First-principles data

We ran DFT (PBEsol) on orthorhombic In8CuAu (C222) (biaxially strained by -3% in the (001) plane) and found that its a-axis length is 6.006 Å, its cell length b is 11.57 Å, its unit cell dimension c is 6.491 Å, its crystal density is 8.679 g/cc, its mean nearest-neighbour distance is 2.706 Å and its shortest Cu–X distance (X in the first shell) is 2.671 Å.